Computed values

[DFT-r2SCAN] grain-boundary Mo in bcc W, S3 (111)[1-10] symmetric tilt boundary, one solute per 0.70 nm² of boundary area (remark: not checked against measurements): surface segregation energy from a substitutional site in bulk W, solute at its most stable site on either fracture surface (negative if bound) = -0.44 eV